Simulation summary

Vanadium in an interstitial position in silicon-I (charge 0, spin 5/2, about Td symmetry, nucleus: Si with 4 Si at 2.31 to 2.41 Å and 1 V at 2.49 Å, 2.49 Å from the atom with the most spin, mean of 4 alike) was studied in HSE (remark: the ground state is unsure; the isotropic part lacks core polarization), where its isotropic ²⁹Si hyperfine coupling a equals 6.43 MHz and its axial ²⁹Si hyperfine coupling b (A∥ = a + 2b) equals 0.95 MHz.